| Formula | Case | Theory | Remark | Result |
|---|---|---|---|---|
| Al(N(CH3)2)Cp adsorbed on Al/Cu-terminated η2-CuAl(001) (axes b < c < a) | - | rev-vdW-DF2 | - | maximum C-C bond length within the adsorbate 1.46 angstrom |
| NiCp(NO) adsorbed on Al/Ni-terminated NiAl(110) precovered with 10.7 H per nm² | 0.94 nm² cell | rev-vdW-DF2 | the layer rearranges into a higher form than its reference, and a lower one may exist | maximum C-C bond length within the adsorbate 1.44 angstrom; adsorbate Ni–N bond length 1.83 angstrom; adsorbate N–O bond length 1.41 angstrom |